DFT results

compound & space group & theory & remark & result \\
\hline
MnS (100)/Te (10-10) heterostructure & - & r²SCAN+rVV10 with HSE06 band edges & - & valence band offset of the film with respect to the substrate -0.496 eV; conduction band offset of the film with respect to the substrate 1.91 eV \\
Ta6S (10-1)/Ba2OTe (001) & - & r²SCAN+rVV10 & this method failed a lab check: work of separation & work per unit area to separate the interface into two free surfaces 0.909 J m⁻² \\
Fm-3m Th(110) on F-43m InAs(110) & - & r²SCAN+rVV10 & - & minimum interfacial distance 2.89 angstrom; interfacial dipole shift -1.38 eV \\
ZrMo2 (111)/Nb2O5 (100) & - & r²SCAN+rVV10 with HSE06 band edges & this method failed a lab check: a barrier's change between two metals on one substrate & n-type SBH 0.182 eV; p-type SBH 3.92 eV \\
Mo3B2 (110)/Cu (110), coincidence cell 3 & - & r²SCAN+rVV10 & - & work per unit area to separate the interface into two free surfaces 4.25 J m⁻²; minimum interfacial distance 2.10 angstrom; contact potential difference 0.517 eV \\
δ-NbN (100)/Cu2ZnSiS4 (110) & - & r²SCAN+rVV10 & - & minimum interfacial distance 2.59 angstrom; interfacial dipole shift -1.03 eV \\
OsSi (110)/Ge (110) & - & r²SCAN+rVV10 & - & work per unit area to separate the interface into two free surfaces 2.62 J m⁻²; minimum interfacial distance 2.30 angstrom; interfacial dipole shift 0.704 eV \\
I41/amd TiO2(112) on I4/mmm Ba4Sb2O(001) & - & r²SCAN+rVV10 & - & work per unit area to separate the interface into two free surfaces 0.753 J m⁻²; minimum interfacial distance 2.67 angstrom; interfacial dipole shift 1.49 eV \\
Al (110)/Si2N2O (110), coincidence cell 2 & - & r²SCAN+rVV10 with HSE06 band edges & this method failed a lab check: a barrier's change between two metals on one substrate & n-type SBH 3.47 eV; p-type SBH 3.18 eV \\
In (101)/PtSe2 (0001) & - & r²SCAN+rVV10 & - & work per unit area to separate the interface into two free surfaces 0.575 J m⁻²; minimum interfacial distance 2.89 angstrom; contact potential difference -0.928 eV \\
Si3Ge (112) [diamond structure (110)]/CuGaS2 (110) & - & r²SCAN+rVV10 & - & work per unit area to separate the interface into two free surfaces 2.02 J m⁻²; minimum interfacial distance 2.22 angstrom; interfacial dipole shift 0.381 eV \\
rhombohedral CaCd(CO3)2 & #148 & DFT (r2SCAN) & - & G 34 GPa; modulus of elasticity in tension 92 GPa \\